Simulation summary

According to DFT (PBE), the (110) surface of thortveitite-type Cd2As2O7 (space group C2/m) (16.7 Å film) has a nearest-neighbor distance averaged over all atoms of 1.817 Å, a separation of the film's two opposite outermost atomic planes of 15.69 Å and a minimum atomic pair distance r_min of 1.705 Å.